First-principles data

CF3 on am-SiO2 with a surface OH concentration of 4.1×10¹⁴ cm⁻², molecularly adsorbed at 0.69 per nm² by RPBE-D3//r2SCAN+rVV10 (remark: the same calculation in r2SCAN+rVV10 missed its lab check; one small patch, and a learned potential made the glass; the surface is metastable, as it has a lower form; at best metastable, as a reacted form is lower in r2SCAN+rVV10) -> E_ads (negative for stable adsorption) -0.21 eV
HBr on the hydroxylated (-111) facet of monoclinic-phase HfO2 bearing both terminal (2.3 nm⁻²) and bridging (2.3 nm⁻²) OH, molecularly adsorbed at 0.76 per nm² by HSE06-D3//r2SCAN+rVV10 (remark: not checked against measurements; at best metastable, as a reacted form is lower in r2SCAN+rVV10) -> E_ads (negative for stable adsorption) -0.64 eV
MoO2(acac)2 adsorbed on Mo(110) precovered with 3.4 C2H5 per nm², 1.75 nm² cell, acac: acetylacetonate by RPBE//rev-vdW-DF2 (remark: the same calculation in rev-vdW-DF2 missed its lab check on clean surfaces) -> adsorption energy (negative values indicate binding) -0.90 eV
AlMe3 adsorbed on fluorinated α-Al2O3(0001), with 5.1 terminal F and 5.1 bridging F per nm², coverage 0.73 per nm², intact by RPBE-D3//r2SCAN+rVV10 (remark: not checked against measurements; partly dissociated, with a bond stretched by over 18%; counts from the monomer, though the vapour can be largely dimers; at best metastable, as a reacted form is lower in r2SCAN+rVV10) -> E_ads (negative for stable adsorption) -1.37 eV
hexafluorobutadiene adsorbed on Si(110), with one H on each top Si atom, coverage 0.80 per nm², intact by r2SCAN+rVV10 (remark: not checked against measurements) -> E_ads (negative for stable adsorption) -0.33 eV
hydroxylated wurtzite ZnO(10-10) with 3.0 terminal OH, 3.0 bridging OH and 3.0 H2O per nm², with H2S adsorbed, molecularly adsorbed at 0.75 per nm² by RPA+rSE@PBEsol//r2SCAN+rVV10 (remark: not checked against measurements; at best metastable, as a reacted form is lower in r2SCAN+rVV10) -> E_ads (negative for stable adsorption) -0.35 eV
butanal adsorbed on bare Ru(0001), coverage 0.99 per nm², intact by vdW-DF2 (remark: the same calculation in r2SCAN+rVV10 missed its lab check) -> E_ads (negative for stable adsorption) -0.67 eV
SF4 on Si0.5Ge0.5(100)-(2×1):H, one H on every dimer atom, molecularly adsorbed at 0.82 per nm² by rev-vdW-DF2//r2SCAN+rVV10 (remark: not checked against measurements; one random arrangement of the alloy; at best metastable, as a reacted form is lower in r2SCAN+rVV10) -> E_ads (negative for stable adsorption) -0.26 eV
Rh(acac)3(ads) on Rh(111) at a precoverage of 15.9 Si nm⁻², 1.57 nm² cell, acac: acetylacetonate by optB88-vdW//rev-vdW-DF2 (remark: the same calculation in rev-vdW-DF2 missed its lab check on clean surfaces) -> adsorption energy (negative values indicate binding) -0.85 eV
AlMe2Cl adsorbed on bare InP(110), coverage 0.68 per nm², intact by RPA+rSE@PBEsol//r2SCAN+rVV10 (remark: not checked against measurements; counts from the monomer, though the vapour can be largely dimers) -> E_ads (negative for stable adsorption) -1.78 eV
TiI4 on clean anatase TiO2(101), molecularly adsorbed at 0.86 per nm² by r2SCAN+rVV10 (remark: not checked against measurements) -> E_ads (negative for stable adsorption) -1.81 eV
CH3NCH2 adsorbed on Si-terminated tetragonal MoSi2(112) precovered with 1.6 N(CH3)2 per nm², periodic surface cell of 1.24 square nanometres by RPBE//rev-vdW-DF2 (remark: the same calculation in rev-vdW-DF2 missed its lab check on clean surfaces) -> adsorption energy (negative values indicate binding) -0.68 eV, ΔE_ads relative to the clean surface (positive = weaker adsorption) 0.16 eV
Hf(NEt2)4 adsorbed on amorphous Si3N4 with 4.3 NH2 and 4.3 NH per nm², molecularly adsorbed at 0.43 per nm² by HSE06-D3//r2SCAN+rVV10 (remark: not checked against measurements; one small patch, and a learned potential made the glass; the surface is metastable, as it has a lower form) -> E_ads (negative for stable adsorption) -1.26 eV
NO adsorbed on Ir(111) precovered with 1.9 (MeCp) per nm², 1.61 nm² cell by rev-vdW-DF2 (remark: this method missed its lab check on clean surfaces) -> adsorption energy (negative values indicate binding) -2.32 eV
hexafluoroacetylacetone (enol) adsorbed on bare CoSi2(111), ending in a Si-Co-Si trilayer, coverage 0.91 per nm², intact by rev-vdW-DF2 (remark: not checked against measurements) -> E_ads (negative for stable adsorption) -1.20 eV
AlCpCl2 adsorbed on Al-terminated θ-CuAl2(001) by optB88-vdW//rev-vdW-DF2 (remark: the same calculation in rev-vdW-DF2 missed its lab check) -> adsorption energy (negative values indicate binding) -1.89 eV, E_f (vs. Al(s), CH4(g), HCl(g), H2(g)) 1.53 eV
ScCp3 adsorbed on Al/Sc-terminated Al3Sc(111) by rev-vdW-DF2 (remark: this method missed its lab check) -> adsorption energy (negative values indicate binding) -1.47 eV, energy of formation from Sc(s), CH4(g) and H2(g) 13.21 eV